Na2UO4 in Cmmm by MACE-MPA-0 (machine-learned potential) => energy of formation -2.74 eV/atom; vs measured: Na2UO4 (β): formation enthalpy = -1884.6 kJ/mol (298.15 K, solution calorimetry)
Cu6Ge in R-3m by BEEF-vdW => volume 12.8 Å³/atom
orthorhombic Mo4NiTa in Cmmm by RPA@r2SCAN => energy of formation 0.12 eV/atom
monoclinic ClK2N2 in C2/m, +2.25% uniaxial strain along [100] by DFT-r2SCAN => density of states within about 0.2 eV of the Fermi level 0.539 states/eV per atom, energy relative to the unstrained cell 0.735 meV/atom, uniaxial stress, positive in tension 0.470 GPa
trigonal Al9Cu4Pt2 in P-3m1 by DFT-r2SCAN => volume 15.1 Å³/atom
Pt2Cu3Au3 in Pm, Pm order with 43% unlike pairs by DFT-PBEsol => density of states within about 0.2 eV of the Fermi level 0.405 states/eV per atom, energy relative to the P2/m order with 67% unlike pairs 63.04 meV/atom
cubic FePtTaTi in F-43m, on the lattice of TiTaFeCo by DFT-PBEsol => computed band gap 0.00 eV
orthorhombic Pd5Re in Cmmm, -1.2% biaxial strain in the (001) plane by r2SCAN+SOC => volume 14.6 Å³/atom
Ta2TiWCo8 in P-4m2 by AM05 (remark: doubtful: the result may owe much to the strain of another method's geometry) => reflectance at 589 nm 60.54 %, refractive index at 589 nm 2.964, extinction coefficient at 589 nm 3.786, refractive index at 193 nm 1.016, extinction coefficient at 193 nm 2.467
Ti3SnN in Cmcm by DFT-HSE06 => lowest optical phonon at the zone centre (negative if imaginary) 100.6 cm⁻¹
TiMn2In in P4/mmm by TM (remark: doubtful) => net moment 0.79 μB/atom
triclinic Co3Ge3MoSi in P1 by DFT-r2SCAN => lattice constant a 4.668 Å, lattice constant b 4.687 Å, lattice constant c 4.696 Å, density 8.384 g/cm³, mean distance to the nearest neighbour 2.352 Å, shortest distance from Mo to its first shell of neighbours 2.441 Å
orthorhombic Ge2Nb2PdPt in Pmc2_1 by MACE-MPA-0 (machine-learned potential) => energy of formation -0.55 eV/atom
triclinic Br6PdTe2 in P-1 by rVV10 (remark: without LO-TO splitting) => top optical phonon 244 cm-1
tetragonal AlCo4Ti5 in P4/mmm, -2% biaxial strain in the (110) plane by WC => largest spin moment on one atom 0.576 μB
rhombohedral La2O6PbTi in R3 by DFT-HSE06 => computed smallest direct gap 3.827 eV, median energy of the optical transitions 8.387 eV